Simulation summary

formula & space group & case & theory & remark & result & experiment \\
\hline
Co1 F36 Mo3 O4 Sb4 & P1, #1 & - & r2SCAN+U+rVV10 & - & bulk modulus 17 GPa & - \\
Sr2BN2I & P21/m & - & an optimally tuned hybrid with spin-orbit coupling & - & calculated band gap 4.6 eV & - \\
BaY2S4 & Pnma & - & r2SCAN & - & net moment 0.0 μB per atom & - \\
La2Au5Ge3 & Ibam & (101) surface & r2SCAN & - & work function 4.0 eV & - \\
Ti-Co-Pt compound Ti2Co3Pt3 & Pmmm, #47 & (001) surface & r2SCAN & - & adsorption energy of H by r2SCAN -0.67 eV & - \\
Mn-Fe-Co compound Mn3FeCo4 & P4/mmm, #123 & (103) surface & r2SCAN & - & surface energy 2.5 J/m² & - \\
GaAl2P3 (gallium aluminum phosphide) & Cc, #9 & - & B3LYP & - & energy of formation -0.8 eV per atom & - \\
Ba24Sr7MnO32 (barium strontium manganese oxide) & R3m, #160 & - & r2SCAN & - & volume 20 Å³ per atom & - \\
Ho2Ge2O7 & Fd-3m & - & r2SCAN & - & energy of formation -2.9 eV per atom & - \\
Sc2ZnO (scandium zinc oxide) & R-3m, #166 & - & r2SCAN & - & volume 15 Å³ per atom & - \\
NaDyW2O8 & P2/c & - & HSE06 & 4f moments left out & net moment 0.0 μB per atom & - \\
MgZnO2 (magnesium zinc oxide) & P3m1, #156 & Na_Mg center & r2SCAN, against HSE06's band edges & - & defect's acceptor level, above the valence-band top 0.89 eV; defect's deepest level, from the nearer band edge 0.89 eV & - \\
Sc16Co24Ir7As & C2/m & - & r2SCAN & - & largest atomic moment 1.68 μB; magnetisation 0.00 T; size of the spin polarisation at Fermi level 0.00 %; lead of parallel spins over the best other order -10 meV per magnetic atom & - \\
Ir1 S1 Sb1 & Pca21, #29 & - & HSE06 & - & complexity factor of the holes in HSE06 2.9; hole mass in HSE06, in the lightest direction 0.68 mₑ; hole mass in HSE06, in the heaviest direction 0.86 mₑ; least vertical distance from the holes' band to the next, near its edge, in HSE06 0.08 eV; assured complexity factor of the holes in HSE06 2.2; assured density-of-states mass of the holes in HSE06 1.35 mₑ & - \\
TlCa8Cr7F40 & P-1 & - & r2SCAN+U & - & volume 14 Å³ per atom & - \\
MnO2 & Fd-3m & - & r2SCAN+U & - & density 4.40 g/cm³; energy above competing phases 67 meV/atom & MnO2 (polianite (rutile type), P42/mnm): density = 5.043 g/cm³ (X-ray diffraction) \\
MgNi3P2 & C2/m & - & r2SCAN & - & net moment 0.0 μB per atom & - \\
Ba2La2Se5 (barium lanthanum selenide) & Cmce, #64 & - & r2SCAN+rVV10 & - & bulk modulus 52 GPa & - \\
B1 N2 Na3 & P21/c, #14 & V_N[0] center, N-rich limit & r2SCAN & - & defect formation energy 3.5 eV & - \\
CuCdAlTe3 (copper cadmium aluminum telluride) & C2221, #20 & (510) surface & r2SCAN+rVV10 & - & surface energy 0.5 J/m² & - \\
Cu8MnAl15O32 & C2/m & - & r2SCANh & the magnetic order is undecided & net moment 0.1 μB per atom & - \\
(102) Co6 Ge2 Si1 surface & Amm2, #38 & - & r2SCAN & - & surface energy 1.6 J/m² & - \\
gamma-Zn3(PO4)2 & P21/c, #14 & - & HSE06 & - & calculated least direct gap 5.78 eV & - \\
TiTaB3 (titanium tantalum boride) & Cmcm, #63 & - & r2SCAN & - & shear modulus 245 GPa; Young's modulus 568 GPa & - \\